BaScSn [No. 129] by HISS => lowest zone-centre optic mode frequency (negative when imaginary) 72.32 cm^-1